{"formula": "TiAl3/H-terminated diamond(111) Schottky contact", "xc": "r²SCAN with HSE06 band edges", "remark": "this method failed its lab check", "E_c − E_F at the interface [eV]": 4.78, "E_F − E_v at the interface [eV]": 0.52}
{"formula": "InBi/SiGe(100) Schottky contact", "xc": "r²SCAN with HSE06 band edges", "remark": "this method failed its lab check", "E_c − E_F at the interface [eV]": 0.85, "E_F − E_v at the interface [eV]": 0.19}
{"formula": "Mo5Si3/Si(111) Schottky contact, with Bi segregation", "xc": "r²SCAN with HSE06 band edges", "remark": "this method failed its lab check", "E_c − E_F at the interface [eV]": 0.52, "E_F − E_v at the interface [eV]": 0.60}
{"formula": "tetragonal Hf3Si2(100) contact on orthorhombic Ag2O3(010)", "xc": "r²SCAN+rVV10 with HSE06 band edges", "remark": "this method failed a lab check: a barrier's change between two metals on one substrate", "E_c − E_F at the interface [eV]": 0.20, "E_F − E_v at the interface [eV]": 1.50}
{"formula": "Ni3Si/AlSb(001) Schottky contact", "xc": "r²SCAN with HSE06 band edges", "remark": "this method failed its lab check", "E_c − E_F at the interface [eV]": 1.05, "E_F − E_v at the interface [eV]": 0.52}
{"formula": "Ti2In5/4H-SiC(000-1) Schottky contact", "xc": "r²SCAN with HSE06 band edges", "remark": "this method failed its lab check", "E_c − E_F at the interface [eV]": 1.69, "E_F − E_v at the interface [eV]": 1.45}
{"formula": "PdCoO2/AlGaN2(000-1) Schottky contact", "xc": "r²SCAN with HSE06 band edges", "remark": "this method failed its lab check", "E_c − E_F at the interface [eV]": 2.45, "E_F − E_v at the interface [eV]": 1.74}
{"formula": "orthorhombic PtSi(101) contact on tetragonal CuInSe2(101)", "xc": "r²SCAN+rVV10 with HSE06 band edges", "remark": "this method failed a lab check: a barrier's change between two metals on one substrate", "E_c − E_F at the interface [eV]": 0.09, "E_F − E_v at the interface [eV]": 0.65}